Computed values

Compound & Symmetry & Case & Theory & Nearest-neighbor distance of C in the bulk [Å] & Lowdin charge of C, bulk [e] \\
\hline
tantalum & Im-3m, no. 229 & interstitial carbon atom at a ⟨100⟩-type edge dislocation, Burgers vector b = ⟨100⟩, ξ = ⟨011⟩, glide on (011), linear defect density of 1 per 9.3 Å & GGA-PBEsol & 2.05 & -0.66 \\